1. MoO2Br2 [Cc]: r²SCAN, of the electrons alone, at long wavelengths birefringence 0.263, refractive index 2.308
2. Ge2Sb2TeSe2S2 [P-3m1, No. 164]: r²SCAN, of the electrons alone, at long wavelengths birefringence 1.954, refractive index 5.322
3. TlLaO2 [R-3m]: HSE06, of the electrons alone, at long wavelengths birefringence 0.092, refractive index 2.344
4. Rb2SiP2 [Ibam, No. 72]: r²SCAN, of the electrons alone, at long wavelengths birefringence 0.449, refractive index 2.232
5. Rb6HgS4 [P63mc]: r²SCAN, of the electrons alone, at long wavelengths birefringence 0.017, refractive index 1.905
6. KScCl4 [Cmcm, No. 63]: r²SCAN, of the electrons alone, at long wavelengths birefringence 0.020, refractive index 1.723
7. ScPdP [F-43m, No. 216]: r²SCAN, of the electrons alone, at long wavelengths birefringence 0.000, refractive index 3.841
8. Ag3AuSe2 [I4132, No. 214]: r²SCAN, of the electrons alone, at long wavelengths birefringence 0.000, refractive index 3.653
9. tetradymite (Bi2Te2S) [R-3m, No. 166]: r²SCAN, of the electrons alone, at long wavelengths birefringence 0.953, refractive index 4.219
10. RbTlCl2 [Fm-3m, No. 225]: r²SCAN, of the electrons alone, at long wavelengths birefringence 0.000, refractive index 1.903
11. K7TaAs4 [Pmn21, No. 31]: r²SCAN, of the electrons alone, at long wavelengths birefringence 0.033, refractive index 2.286
12. stannite-type Cu2ZnSiTe4: r²SCAN, of the electrons alone, at long wavelengths birefringence 0.141, refractive index 3.340
13. Li6ZnO4 [P42/nmc, No. 137]: r²SCAN, of the electrons alone, at long wavelengths birefringence 0.038, refractive index 1.725
14. LiNbS2 [R3m, No. 160]: r²SCAN, of the electrons alone, at long wavelengths birefringence 1.262
15. Cs2HfCl4F2 [C2/m, No. 12]: r²SCAN, of the electrons alone, at long wavelengths birefringence 0.068, refractive index 1.594
16. Pb2O(SeO4) [C2/m]: HSE06, of the electrons alone, at long wavelengths birefringence 0.087, refractive index 1.942